Computed values

- subsurface C interstitial in Ni-terminated δ-Ni2Si(100), a, b, c labelled so that b < a < c, 1.9 C atoms per square nanometre, most stable site 2.15 to 4.3 Å beneath the surface: BEEF-vdW on rescaled rev-vdW-DF2 geometries (remark: the same calculation in rev-vdW-DF2 missed its lab check on pure metals) ΔE relative to on-surface C 1.22 eV